r2SCAN+rVV10 predicts that Sr(H₂PO₄)₂ [P1, no. 1] has an E_hull of 0.0 meV per atom, an atomization energy per atom of 4.87 eV atom⁻¹ and a mass per unit volume of 2.97 g cm⁻³.